Ba2AuBi (Fm-3m) (carriers: holes) was studied in full matrix elements in PBEsol, on HSE06's bands, where its hole mobility from full matrix elements equals 330 cm²/(V s).

Within full matrix elements in PBEsol, on HSE06's bands, beta-BeO (carriers: holes) is found to have a hole mobility from full matrix elements of 88 cm²/(V s).

antifluorite K2Se was studied in full matrix elements in PBEsol, on HSE06's bands, where its hole mobility from full matrix elements equals 0 cm²/(V s).